Formula & Case & Functional & Remark & Workfunction [eV] \\
\hline
TaWSe4 & sheet & r2SCAN+rVV10 & - & 5.48 \\
SbGaSe2Te & sheet & LDA & doubtful & 4.58 \\
HfSn3Se8 & sheet, strained -2% along both in-plane axes & PBEsol & - & 5.62 \\
ZrSnS2Se2 & sheet & r2SCAN & - & 6.24 \\
Zr2S2SeTe & sheet, at the lattice parameters of Mo2S2SeTe & LDA & doubtful & 4.84 \\
Fe2BiCl & sheet & PBEsol & doubtful & 4.36 \\
NbSnSe4 & sheet & PW91 & doubtful & 5.38 \\
HfSnSe2Te2 & sheet, strained +3% along both in-plane axes & r2SCAN & doubtful & 5.98 \\
MnFeBr4 & sheet, uniaxial strain εyy = +1%, y in-plane and ⊥ shortest lattice vector & r2SCAN & doubtful: the run may have ended in a false, metastable or unconverged electronic or spin state & 5.16 \\
NiC2N2S2 & sheet & LDA & - & 5.22 \\
chromium antimony trisulfide (CrSbS3) & sheet, strained +1.2% along both in-plane axes & WC & doubtful & 5.04 \\
NbOTe & sheet & r2SCAN & doubtful & 4.52 \\